| formula | system | method | remark | average BEC of Na along a [e] | average Z*bb(Na) [e] | avg. Na Born effective charge (BEC, cc component) [e] | average BEC of Ca along a [e] | average Z*bb(Ca) [e] | avg. Ca Born effective charge (BEC, cc component) [e] |
|---|---|---|---|---|---|---|---|---|---|
| 8-formula-unit perovskite CaTiO3 cell containing 2 Na in place of Ca and 1 vacant O site | most favorable arrangement found, cell and ions relaxed, space group P1, referred to pseudo-cubic axes a ≤ b ≤ c | PBEsol on r²SCAN+rVV10 geometries | not checked against measurements | 1.10 | 1.05 | 1.13 | 2.39 | 2.42 | 2.50 |